orthorhombic RuIr (Pmma) / PBEsol / volume 13.7 Å^3/atom
tetragonal ordered InSb₀.₂As₀.₈ (I4/mmm) / r2SCAN-L / D(E) averaged from about 0.2 eV below to about 0.2 eV above EF 0.547 states/eV per atom
In4TeSeS2 (P1), Cm order with 60% unlike pairs / HSE06+D3 / total energy with respect to the Cm configuration with 50% unlike-atom pairs -1.613 meV per atom
tetragonal MgMn₄Se₂Te₃ (I4̄m2), ferromagnetic (110) planes stacked antiferromagnetically / HSE06 / theoretical electronic band gap 2.79 eV